First-principles data

r2SCAN+rVV10 predicts that CdSnAs2 in R3m has a ΔHf of -0.11 eV atom⁻¹. In experiments on CdSnAs2 (I-42d), the formation enthalpy is -60.7 kJ/mol, or -0.157 eV/atom.